compound & space group & theory & remark & calculated band gap [eV] & measured \\
\hline
monoclinic F5 Pu1 Sr1 & C2/c & HSE06 & - & 3.42 & - \\
triclinic C13H13ClN4O & P-1 & HSE06 & - & 3.58 & - \\
InZrTe2 & P-3m1 & r²SCAN+rVV10 & - & 0.00 & - \\
triclinic F3 O3 V2 & P1 & HSE06 & - & 2.82 & - \\
tetragonal Ag1 F11 Rh2 & I4/mcm & HSE06 & - & 1.08 & - \\
monoclinic N2 O3 Zr3 & Cm & HSE06 & - & 4.02 & - \\
SiO2 & Cmc21 & HSE06 & - & 7.58 & SiO2 (phase not stated): band gap = 9.0 eV (300 K) \\
trigonal Cd2 Na14 O9 & P-3 & HSE06 & - & 2.89 & - \\
monoclinic Er1 Li1 O12 P4 & C2/c & HSE06 & 4f levels left out & 8.09 & - \\
monoclinic Al1 Cs1 P2 S1 Se6 & C2 & r²SCAN+rVV10 & - & 1.92 & - \\
orthorhombic F5 H1 Hg2 & Cmcm & HSE06 & - & 2.84 & - \\
Ca3OSe2 & C2/c & HSE06 & - & 3.83 & - \\
monoclinic O2 Sc1 Se1 Y1 & P2_1/m & HSE06 & - & 3.25 & - \\
cubic Ga2 N1 Ni1 Ti3 & Fd-3m & r²SCAN & - & 0.00 & - \\
monoclinic Cu2 S1 Si1 Te3 Zn1 & Cm & HSE06 & - & 1.11 & - \\
triclinic Fr2 Np3 O14 Te2 & P-1 & r²SCAN+U & - & 1.90 & - \\